At the RPBE level, a single S atom adsorbed on Mg(0001) (remark: the same calculation in r2SCAN+rVV10 missed its lab check on barriers) shows a hopping diffusion barrier in the easiest direction of 0.278 eV. According to r²SCAN+rVV10, a gain peak (mostly the O-C stretch of CH3 bonded to O) in the infrared difference spectrum (after less before, reacting groups only, field normal to the surface, 20 cm-1 line width) of the step O-H* + SiPh(OMe)3 → O-SiPh(OMe)2* + MeOH on hydroxylated α-Al$_2$O$_3$(0001) slab bearing 15.3 bridging OH per square nanometer of surface (1.4 nm² cell) (remark: such values missed their lab check in r2SCAN+rVV10; the product may have lower forms) has a harmonic wavenumber of 1103 cm-1. According to optB88-vdW//rev-vdW-DF2, layer of N adatoms on the (100) surface of Ir (1.19 nm² cell) has a mean formation energy per adsorbate (0.8 per nm², against N2(g)) of -0.12 eV, a mean formation energy per adsorbate (5.0 per nm², against N2(g)) of -0.19 eV and a mean formation energy per adsorbate (6.7 per nm², against N2(g)) of -0.17 eV. According to HSE06 ΔSCF on r²SCAN geometries, a Zn atom (neighbours O at 1.94, 1.96 and 2.22 Å; H at 1.60 Å; nearest metal In at 2.79 Å; 1.6 Å from the defect) at an O vacancy with one H 2.9 Å away (charge -1; as H on metal; the missing O was bonded to 3 In and 1 Zn; the metals nearest to the vacant site are In at 1.9 Å, In at 2.1 Å, Zn at 2.2 Å, In at 2.2 Å and In at 3.6 Å) in amorphous In-Ga-Zn oxide (In:Ga:Zn = 4:1:1) (remark: not checked against measurements; a learned potential made the glass; it may ionize in a larger cell; metals trap two of the electrons, and in HSE06 such forms are almost never as stable as charge +1; without the cell's charged background, about 0.2 eV higher per unit of positive charge) has a core-level Zn 2p binding-energy shift (relative to its element's mean in the defect-free film) of -0.03 eV. At the r²SCAN molecular dynamics level, one impact of a neutral 75 eV Ar atom on clean W(110) surface (incident along the normal, on a line that passes 0.87 Å from W at the top and 0.84 Å from W 2.1 Å below the top, slab at 0 K, depths below the host's highest atom, negative above it) (remark: one trajectory, not a mean) shows a kinetic energy of the slab (at 0.7 fs) of 0.00 eV, a kinetic energy of the slab (at 4.1 fs) of 0.00 eV, a kinetic energy of the slab (at 7.5 fs) of 0.00 eV, a kinetic energy of the slab (at 10.9 fs) of 0.00 eV, a kinetic energy of the slab (at 14.4 fs) of 0.03 eV and a kinetic energy of the slab (at 18.4 fs) of 2.86 eV. According to a mean-field microkinetic model on r²SCAN+rVV10//rev-vdW-DF2 (worse than guessing on published processes), thermal Mo ALD on Mo(110) with Cp2MoCl2 dosed before SiH$_4$ (doses: 10 Pa for 2 s then 100 Pa for 10 s, with 5 s purges) (remark: this model missed its lab check; the precursor already loosens a ligand as it lands; the model has no sink for the precursor's carbon, so any that stays limits growth; no growth of Mo, with solid Si favoured; that may be false, as this functional puts deposition too far uphill) has a net Mo growth per cycle (100 °C) of 0.00 atoms/nm², a net Mo growth per cycle (200 °C) of 0.00 atoms/nm², a net Mo growth per cycle (300 °C) of 0.00 atoms/nm² and a net Mo growth per cycle (400 °C) of 0.00 atoms/nm². At the r²SCAN with semicore states level, an O atom (bonded to 3 In and 1 Ga at 1.90 to 2.32 Å) in amorphous ternary oxide containing indium and gallium in a mole ratio of 2 to 1 (defect-free, quenched sample 7) (remark: such values missed their lab check; a learned potential made the glass) shows a quadrupole coupling C_Q of ¹⁷O of -2.77 MHz. According to r2SCAN, the 13 non-hydroxyl O atoms (those within 4 Å of the defect) at interstitial H (charge +1; as a hydroxyl; nearest metals Ga at 2.4 Å, Zn at 2.4 Å, Zn at 2.5 Å, Zn at 2.9 Å and Zn at 3.0 Å) in amorphous ternary oxide containing gallium and zinc in a mole ratio of 1 to 2 (remark: not checked against measurements; a learned potential made the glass; includes a lasting rearrangement of the glass; without the cell's charged background, about 0.2 eV higher per unit of positive charge) has a mean initial-state O 1s binding-energy shift (relative to the same atoms without the defect) of 0.14 eV.